crystal, system, theory, work function [eV]
NbRhAl2, "(110)-oriented film, about 8 Å thick (on the ordered crystal's own axes)", hybrid DFT (HSE06), 4.34